Computed values

crystal	symmetry	case	functional	remark	equilibrium activation energy of diffusion by Zr vacancies, from its most stable site (Zr-rich) [eV]	equilibrium activation energy of diffusion by Zr vacancies, from its most stable site (C-rich) [eV]
cubic ZrC	Fm-3m	Zn impurity, chemical potentials bounded by the elemental phases or spontaneous vacancy formation, competing compounds not considered	optB86b-vdW on r2SCAN geometries	the same calculation in r2SCAN missed its lab check; this route is in doubt	12.88	9.32